Q: What does r²SCAN with HSE06 band edges give for the Ga$_2$AsP(001)/NbB$_2$ interface (remark: this method failed a lab check: a barrier's change between two contacts on one III–V crystal; this method failed a lab check: a barrier's change between two nitrides or other such compounds on Si or Ge)?
A: The n-SBH is 0.776 eV and the p-SBH is 1.03 eV.

Q: What does r²SCAN+rVV10 with HSE06 band edges give for a R$\bar{3}$m Bi$_4$Se$_3$(0001)/P3$_2$21 SiO$_2$(10$\bar{1}$0) Schottky contact (remark: this method failed a lab check: a barrier's change between two metals on one substrate)?
A: The n-SBH is 3.33 eV and the p-SBH is 4.54 eV.

Q: What does r²SCAN+rVV10 give for Fm-3m Au(110) on P63/mmc MnSb(10-10), fit 2?
A: The work per unit area to separate the interface into two free surfaces is 1.82 J m-2, the d$_{min}$ (film–substrate) is 2.68 Å and the contact potential difference is 0.382 eV.

Q: What does r²SCAN+rVV10 give for the Fm$\bar{3}$m LaMg$_3$(100)/Pnma Ba$_3$GeO(010) interface (remark: this method failed a lab check: work of separation)?
A: The work per unit area to separate the interface into two free surfaces is 1.06 J m-2.

Task: estimate the r²SCAN+rVV10 result for P63/mmc AlTi4N3(0001) on Pnma BiCuS2(001) (remark: this method failed a lab check: work of separation).
Answer: work per unit area to separate the interface into two free surfaces 3.38 J m-2

Task: estimate the HSE06 with r²SCAN's spin-orbit shift result for MoSeTe on HfSSe (remark: unreliable, as it has next to no gap).
Answer: calculated E$_g$(HfSSe) 1.41 eV and calculated E$_g$(MoSeTe) 1.59 eV

Task: estimate the r²SCAN+rVV10 result for the Ba(110)/Al-ended 211 MAX-structured V$_2$AlC(0001) interface.
Answer: reversible work per unit area to separate the interface into two free surfaces 1.48 J m-2, adhesion energy W$_{ad}$ (capped at twice the metal's surface energy) 0.798 J m-2, contact angle (CA) 0 degrees and equilibrium interface separation d$_{eq}$ 2.87 Å

Q: What does r²SCAN+rVV10 with HSE06 band edges give for a Fm$\bar{3}$m Cu(110)/P6$_3$/mmc SrIn$_2$P$_2$(0001) Schottky contact (remark: this method failed a lab check: a barrier's change between two metals on one substrate)?
A: The n-SBH is 0.820 eV and the p-SBH is 0.182 eV.

Q: What does r²SCAN+rVV10 give for the Immm Na$_2$PtO$_2$(011)/I4/mmm Ba$_4$Sb$_2$O(001) interface?
A: The work per unit area to separate the interface into two free surfaces is 0.979 J m-2, the d$_{min}$ (film–substrate) is 2.68 Å and the interface dipole potential step ΔV is -2.16 eV.

Task: estimate the r²SCAN+rVV10 result for the Cmcm ZrGe$_2$(001)/Fm$\bar{3}$m Au(111) interface, fit 2.
Answer: work per unit area to separate the interface into two free surfaces 2.15 J m-2, d$_{min}$ (film–substrate) 2.49 Å and contact potential difference -0.982 eV

Q: What does r²SCAN+rVV10 give for the Fd$\bar{3}$m HfW$_2$(111)/R$\bar{3}$ MgPSe$_3$(0001) interface (remark: this method failed a lab check: work of separation)?
A: The work per unit area to separate the interface into two free surfaces is 3.01 J m-2.

Q: What does HSE06 with r²SCAN's spin-orbit shift give for a vertical W$_{0.5}$Mo$_{0.5}$Te$_2$/MoTeSe heterostructure of monolayers?
A: The calculated E$_g$(MoTeSe) is 1.59 eV and the calculated E$_g$(W0.5Mo0.5Te2) is 1.29 eV.

Q: What does r²SCAN+rVV10 give for the Pnma Ir$_2$Si(010)/Fm$\bar{3}$m GeTe(110) interface (remark: this method failed a lab check: work of separation)?
A: The work per unit area to separate the interface into two free surfaces is 1.95 J m-2.

Task: estimate the r²SCAN+rVV10 result for the Fm$\bar{3}$m SnF$_3$(110)/P4$_2$/mnm MnO$_2$(110) interface.
Answer: work per unit area to separate the interface into two free surfaces 1.08 J m-2, d$_{min}$ (film–substrate) 1.99 Å and interface dipole potential step ΔV -2.22 eV

Task: estimate the r²SCAN+rVV10 result for the Im$\bar{3}$m Na(100)/Pmmn Cu$_3$Ge(001) interface.
Answer: work per unit area to separate the interface into two free surfaces 1.25 J m-2, d$_{min}$ (film–substrate) 2.71 Å and contact potential difference -2.05 eV

Task: estimate the a dielectric-dependent hybrid + SOC result for the β-Ga$_2$O$_3$/β-AlGaO$_3$ heterojunction, coherently strained to ($\bar{2}$01)-oriented β-Ga$_2$O$_3$ (remark: this method failed a lab check: barrier for holes).
Answer: VBO (β-Ga$_2$O$_3$ − β-AlGaO$_3$) 0.154 eV

Q: What does r²SCAN+rVV10 with HSE06 band edges give for an Im$\bar{3}$m Ta(100)/C2/m Lu$_2$Si$_2$O$_7$(110) Schottky contact (remark: this method failed a lab check: a barrier's change between two metals on one substrate)?
A: The n-SBH is 1.26 eV and the p-SBH is 5.46 eV.

Q: What does r²SCAN+rVV10 give for the P$\bar{4}$2$_1$m AgYTe$_2$(100)/P4$_2$/mnm TiO$_2$(100) interface, fit 2?
A: The work per unit area to separate the interface into two free surfaces is 0.682 J m-2, the d$_{min}$ (film–substrate) is 2.17 Å and the interface dipole potential step ΔV is 0.330 eV.

Q: What does r²SCAN+rVV10 with HSE06 band edges give for I4mm Pb2ZrTiO6(110) [perovskite (100)] on I4/mmm XeF2(101)?
A: The VBO (Pb$_2$ZrTiO$_6$ − XeF$_2$) is 2.81 eV.

Q: What does r²SCAN+rVV10 with HSE06 band edges give for Pnma Cs$_2$S(100)/P6$_3$mc GaN(11$\bar{2}$0)?
A: The VBO (Cs$_2$S − GaN) is 0.559 eV and the CBO (Cs$_2$S − GaN) is 0.577 eV.

Task: estimate the r²SCAN+rVV10 result for the I4$_1$/amd Sn(100)/Pm$\bar{3}$m ThTe(110) interface.
Answer: work per unit area to separate the interface into two free surfaces 1.57 J m-2, d$_{min}$ (film–substrate) 3.17 Å and contact potential difference 1.49 eV

Q: What does r²SCAN+rVV10 with HSE06 band edges give for an I4$_1$/amd YSi$_2$(001)/I$\bar{4}$2m Cu$_2$CdGeSe$_4$(001) Schottky contact (remark: this method failed a lab check: a barrier's change between two metals on one substrate)?
A: The n-SBH is 0.0491 eV and the p-SBH is 0.779 eV.

Task: estimate the r2SCAN result for Mg$_2$CdO$_3$ [P$\bar{3}$m1].
Answer: low-frequency dielectric constant 13.0

Task: estimate the r²SCAN+rVV10 result for the P6$_3$/mmc RhTe(10$\bar{1}$0)/F$\bar{4}$3m SiGe(110) interface (remark: this method failed a lab check: work of separation).
Answer: work per unit area to separate the interface into two free surfaces 2.00 J m-2

Q: What does r²SCAN+rVV10 with HSE06 band edges give for I4/mmm TiAl3(101) on F-43m ZnTe(110), fit 2 (remark: this method failed a lab check: a barrier's change between two metals on one substrate)?
A: The n-SBH is 0.949 eV and the p-SBH is 1.09 eV.

Task: estimate the r²SCAN+rVV10 with HSE06 band edges result for a vertical W$_{0.75}$Mo$_{0.25}$Se$_2$/MoSe$_2$ heterostructure of monolayers.
Answer: CBO (W0.75Mo0.25Se2 − MoSe2) 0.234 eV

Q: What does r²SCAN+rVV10 give for the Fm$\bar{3}$m PbSe(110)/I4/mcm Ba$_3$SiO$_5$(112) interface?
A: The work per unit area to separate the interface into two free surfaces is 0.548 J m-2, the d$_{min}$ (film–substrate) is 2.26 Å and the interface dipole potential step ΔV is 1.63 eV.

Q: What does r²SCAN+rVV10 with HSE06 band edges give for R$\bar{3}$c CaCO$_3$(10$\bar{1}$1)/P6$_3$mc ZnO(11$\bar{2}$0)?
A: The VBO (CaCO$_3$ − ZnO) is -0.836 eV and the CBO (CaCO$_3$ − ZnO) is 3.77 eV.

Q: What does r²SCAN+rVV10 with HSE06 band edges give for P4$_2$/mnm ZnF$_2$(100)/P4$_2$/mnm SnO$_2$(110), fit 4?
A: The VBO (ZnF$_2$ − SnO$_2$) is -1.00 eV and the CBO (ZnF$_2$ − SnO$_2$) is 2.30 eV.

Task: estimate the r²SCAN+rVV10 result for the Fm$\bar{3}$m Ir(111)/P6$_2$22 NbSi$_2$(0001) interface.
Answer: work per unit area to separate the interface into two free surfaces 5.89 J m-2, d$_{min}$ (film–substrate) 2.37 Å and contact potential difference 1.49 eV

Task: estimate the r²SCAN+rVV10 result for the Im$\bar{3}$m Ta(100)/Fm$\bar{3}$m TiN(100) interface.
Answer: work per unit area to separate the interface into two free surfaces 2.69 J m-2, d$_{min}$ (film–substrate) 2.18 Å and contact potential difference 1.00 eV

Task: estimate the r²SCAN+rVV10 result for the F$\bar{4}$3m GaN(100)/Fm$\bar{3}$m LiF(100) interface.
Answer: work per unit area to separate the interface into two free surfaces 1.08 J m-2, d$_{min}$ (film–substrate) 1.93 Å and interface dipole potential step ΔV 1.52 eV